crystal  space group  case  functional  remark  result
orthorhombic CaRhBi intermetallic  Pnma, orthorhombic  (010) surface plane, film thickness 4.7 Å  PET-OMat-S (machine-learned potential)  -  surface formation energy 0.48 J m⁻²
orthorhombic Sr2ZrO4 (strontium zirconium oxide)  Pbam, orthorhombic  (010) surface plane, film thickness 10.2 Å  r2SCAN+rVV10  -  calculated E_gap 3.44 eV
monoclinic RhCu2Zn5 intermetallic  C2/m, monoclinic  neutral rhodium-on-zinc antisite (next to 4 Cu, 2 Rh and 6 Zn), 32 atoms per supercell, pure elements as reference  r2SCAN+D3(BJ)-ATM  doubtful  formation energy E_f 0.03 eV
rhombohedral Si2GeSn  R-3m, rhombohedral  antimony at the silicon position (next to 3 Ge and 1 Sn), on 1 of 16 sublattice sites  HSE06  -  DOS near E_F (about ±0.4 eV) 0.149 states/eV per atom
SrMnZrN3  -  (110) film, about 9 Å thick (on the ordered crystal's own axes), with Ca for the outermost Sr  PBEsol  -  mean distance to the closest neighbouring atom 1.998 Å; thickness between the outermost atoms 8.297 Å; nearest-neighbour separation between a substitutional atom and the host film 2.349 Å
trigonal TaNbW2S8 (tantalum niobium tungsten sulfide)  P3m1, trigonal  -  r2SCAN  -  DOS near E_F (about ±0.4 eV) 0.336 states/eV per atom
tetragonal Y5Ag intermetallic  P4/mmm, tetragonal  (101) surface plane, film thickness 13.6 Å  r2SCAN  -  mean distance to the closest neighbouring atom 3.235 Å; film thickness (nucleus to nucleus) 12.40 Å; separation of the closest pair of atoms 3.013 Å
YScAgCu  P4mm  (110) surface, 9.5 Å film  r2SCAN  -  mean distance to the closest neighbouring atom 2.744 Å; film thickness (nucleus to nucleus) 7.488 Å; separation of the closest pair of atoms 2.609 Å
monoclinic GaAl3N3P  Cm, monoclinic  silicon at the aluminum position (site 3 of 6), on 1 of 12 sublattice sites  N12  -  substitution energy 1.76 eV
tetragonal BaCu2GaSe4 (barium copper gallium selenide)  I-42m, tetragonal  neutral gallium-on-selenium antisite, 32-atom simulation cell  PBEsol  -  DOS near E_F (about ±0.4 eV) 0.290 states/eV per atom
Ti4In9Hg  Pm  middle pair  HSE06  doubtful: the average over energy may be far from the value at the Fermi level itself, and can even change the other way  DOS near E_F (about ±0.4 eV) 0.540 states/eV per atom
rhombohedral K2HF  R-3m, rhombohedral  -  HSE06  -  m_e* 0.56 m_0
orthorhombic YCu4Ga intermetallic  Cmmm, orthorhombic  indium at the gallium position, on 1 of 6 sublattice sites  PET-OMat-S (machine-learned potential)  -  substitution energy 0.65 eV
hexagonal KBaSb (potassium barium antimonide)  P6_3/mmc, hexagonal  (11-20) surface plane, film thickness 11.9 Å  rMGGAC  -  EA 1.76 eV
rhombohedral Sn2Si7C (11-20) surface  R3m, rhombohedral  film thickness 5.8 Å  SOGGA  doubtful: it includes the strain energy of another functional's geometry  surface formation energy 1.15 J m⁻²
trigonal PdSeS  P3m1, trigonal  2D slab, number of layers: 2  r2SCAN+D3(BJ)  doubtful  WF 4.93 eV
monoclinic BaSrCa2Zn4Sn4  C2/m, monoclinic  -  r2SCAN  doubtful: it relaxed to a cell whose proportions differ from the given one's by over 8%  ΔH_f -0.60 eV per atom
orthorhombic HfTa3C4 (hafnium tantalum carbide)  Cmmm, orthorhombic  neutral tantalum vacancy (site 2 of 2), 32 atoms per supercell, pure elements as reference  TM  doubtful: it includes the strain energy of another functional's geometry  formation energy E_f 5.60 eV
CoO2 (cobalt oxide)  -  palladium at the cobalt position in a sheet, on 1 of 12 sublattice sites  r2SCAN+rVV10  -  DOS near E_F (about ±0.4 eV) 0.442 states/eV per atom; spin polarization ratio near the Fermi energy -87.78 %; total spin magnetic moment of the cell 11 μ_B; maximum local spin moment 0.841 μ_B
tetragonal HfZr4C4N (110) surface  I4/mmm, tetragonal  film thickness 9.3 Å  r2SCAN  -  mean distance to the closest neighbouring atom 2.254 Å; film thickness (nucleus to nucleus) 7.063 Å; separation of the closest pair of atoms 2.127 Å
monoclinic La2NiTiO6 (lanthanum nickel titanium oxide)  P2_1/c, monoclinic  -  r2SCAN+rVV10  doubtful  m_e* 1.28 m_0
GaAl4AsSb4  R3m  (11-20) surface, 4.3 Å film  r2SCAN  -  ionization potential 5.43 eV
hexagonal Sr3CoC3P3  P6_3/m, hexagonal  -  HSE06  -  calculated E_gap 0.58 eV
triclinic CaAsP2  P-1, triclinic  neutral arsenic vacancy, 32-atom simulation cell  r2SCAN-L  -  calculated HOMO-LUMO energy gap ΔE_HL 0.000 eV